{"formula": "Al2GaSbAs2", "sg": "I-4m2, no. 119", "case": "at 2 GPa", "xc": "HSE06@PBE", "computed energy band gap [eV]": 1.67}
{"formula": "CoRh", "sg": "P-6m2, no. 187", "case": "ε_biax = +1.2% in the (10-10) plane", "xc": "PBEsol", "computed energy band gap [eV]": 0.00}
{"formula": "alpha-quartz SiO2", "xc": "revPBE", "computed energy band gap [eV]": 6.04, "experiment": "band gap = 8.9 eV (α-quartz)"}
{"formula": "NbTaO5", "sg": "P2/m, no. 10", "case": "ε_biax = +0.75% in the (001) plane", "xc": "HSE06@PBE", "computed energy band gap [eV]": 4.41}
{"formula": "SrBrI", "case": "freestanding sheet", "xc": "HSEsol", "computed energy band gap [eV]": 5.49}
{"formula": "SnSi5C2Ge4", "sg": "Cm, no. 8", "case": "+2.4% strain along the [100] axis, no transverse cell relaxation", "xc": "LDA", "computed energy band gap [eV]": 0.00}
{"formula": "In3GaAl2N6", "sg": "P3m1", "case": "+1.5% uniaxial strain along [1-100], other dimensions held", "xc": "PBEsol", "computed energy band gap [eV]": 0.32}
{"formula": "VTi4C2N3", "sg": "R3m, no. 160", "xc": "TPSS", "computed energy band gap [eV]": 0.00}
{"formula": "marcasite-type FeSe2", "sg": "Pnnm", "case": "+2% biaxial strain in the (010) plane", "xc": "GW (G0W0 from PBE)", "computed energy band gap [eV]": 0.49, "experiment": "unstrained FeSe2 (orthorhombic, Pnnm): band gap = 1.0 eV"}
{"formula": "WSnO5", "sg": "Pmn21, no. 31", "xc": "LDA", "computed energy band gap [eV]": 0.59}
{"formula": "CuSbH4", "sg": "Cmmm, no. 65", "xc": "rev-vdW-DF2", "computed energy band gap [eV]": 0.00}
{"formula": "K3SbCl6", "sg": "Fm-3m, no. 225", "xc": "r2SCAN", "computed energy band gap [eV]": 3.68}
{"formula": "ZrHf2S6", "sg": "R-3, no. 148", "xc": "GW (G0W0 from PBE)", "computed energy band gap [eV]": 1.57}
{"formula": "AgO4I", "sg": "I-42m, no. 121", "case": "+1% biaxial strain in (001), no Poisson relaxation", "xc": "HSE06", "computed energy band gap [eV]": 1.78, "experiment": "unstrained AgO4I (I41/a): band gap = 1.69 eV (direct)"}
{"formula": "SnGe5N8", "sg": "R-3m, no. 166", "case": "at 2 GPa", "xc": "r2SCAN", "computed energy band gap [eV]": 2.12}
{"formula": "diamond cubic Si", "sg": "Fd-3m", "xc": "HSE06", "computed energy band gap [eV]": 1.33, "experiment": "band gap = 1.12 eV (cubic, 298 K)"}